Calculated properties

compound	space group	system	functional	remark	result
GaIn6	C2/m	Si(In) (next to 2 Ga and 10 In), 1 out of 24	WC	doubtful	DOS near E_F (about ±0.4 eV) 0.415 states/eV per atom
Hf3AlN	Cmcm	Pb substituting for Al, 1 in 6	r2SCAN meta-GGA	-	DOS near E_F (about ±0.4 eV) 0.449 states/eV per atom
La6CaTe8	I4/mmm	-	HSE06 hybrid DFT	doubtful	DOS near E_F (about ±0.4 eV) 0.345 states/eV per atom
Ag3In7Sn2	P3m1	neutral In-on-Sn antisite (next to 3 Ag, 3 In and 6 Sn), 36-atom cell	HSE06 hybrid DFT	-	DOS near E_F (about ±0.4 eV) 0.345 states/eV per atom
Ni7PdGe4	Pm	Fe(Ni) (site 2 of 7), 1 out of 14	DFT (PBEsol)	-	DOS near E_F (about ±0.4 eV) 0.509 states/eV per atom
Pd6TeS	Amm2	-	r2SCAN meta-GGA	doubtful: it relaxed to a cell whose proportions differ from the given one's by over 8%	DOS near E_F (about ±0.4 eV) 0.504 states/eV per atom
Co8NbTa2Ti	Pmm2	V(Co)^× (site 3 of 4), 24 atoms/cell	r2SCAN+rVV10	doubtful	DOS near E_F (about ±0.4 eV) 1.158 states/eV per atom; spin polarisation near the Fermi level -10.32 %; cell spin magnetic moment 21.49 μB; maximum spin magnetic moment on a single atom 1.637 μB
MnRh2Ga	Fm-3m	-	HSEsol	-	DOS near E_F (about ±0.4 eV) 0.320 states/eV per atom; spin polarisation near the Fermi level 21.65 %; maximum spin magnetic moment on a single atom 4.151 μB